{"compound": "monoclinic gallium sesquioxide", "system": "Si_i, charge +4", "method": "r2SCAN", "remark": "rough, as a distortion around the defect is nearly unstable", "on-site IFC of Si (softest axis) [eV/Å²]": 38.8, "intermediate principal on-site spring constant k_mid of silicon [eV/Å²]": 41.3, "on-site spring constant k_max of silicon in the direction of greatest stiffness [eV/Å²]": 48.2}